Calculated properties

| Formula | Space group | System | Theory | Remark | Result |
|---|---|---|---|---|---|
| tetragonal TlPb2Ta3O10 | P4/mmm | - | evGW0 from r²SCAN | - | least direct gap by evGW0 4.63 eV |
| cubic MgPtGe | F-43m | compare: structure | LDA | - | computed band gap in LDA 0.00 eV |
| HoOBr | P4/nmm | - | HSE06 | 4f levels left out | computed least direct gap 5.65 eV |
| trigonal SrCdBiH | P-3m1 | - | HSE06 | - | computed band gap 0.52 eV |
| rhombohedral Ga4SeS3 | R3m | - | r²SCAN+rVV10 | - | computed Kane energy of the transition across the least direct gap 2.21 eV |
| monoclinic BaSn2S3 | Cm | - | r²SCAN+rVV10 | - | formation energy -1.16 eV/atom |
| rhombohedral KNaH2 | R-3m | - | r²SCAN | - | volume 18.0 Å³/atom |
| ikunolite (Bi4S3) | R-3m | - | r²SCAN+rVV10 | - | formation energy -0.28 eV/atom |